With rev-vdW-DF2, we obtain for the band of the symmetric N-C stretch of CH3 bonded to N (3 modes per cell) at the reacting site after the step O-SiMe3* + Sn(NMe2)4 → O-Sn(NMe2)3* + SiMe3(NMe2) (earlier: SiMe3(NMe2) binds at O-H and loses NMe2 as HNMe2) on alpha-cristobalite SiO$_2$ (101) surface carrying 4.9 × 10¹⁴ single silanols/cm² (simulation cell of 1.6 nm²) (remark: the product may have lower forms) a bond length averaged over the stretching bonds of 1.467 Å.